First-principles data

Crystal; Space group; System; Method; Result
trigonal ZnCd2S2Se; P3m1, #156; (11-20) face, d_slab = 4.1 Å; DFT-LDA; E_vac − E_VBM 6.14 eV
hexagonal Al2CuSiN4; P-6m2, #187; -; GGA-PBEsol; "N(E) within ~0.2 eV of EF 0.184 states/eV per atom; modulus of rigidity (Hill average) 90.06 GPa; VRH-averaged elastic modulus E 236.5 GPa; elastic stiffness c11 363.9 GPa; elastic stiffness c12 227.4 GPa; elastic stiffness c13 108.4 GPa"
Mg2STe; Cm; (010) surface, 10.8 Å film; r²SCAN; EA 3.03 eV
tetragonal ordered Sn0.5Si0.5S2; P-4m2, #115; bromine incorporated on the sulfur sublattice (Br_S) (next to 2 Si), 1/16 substitution; B3LYP; calculated occupied-unoccupied gap 0.000 eV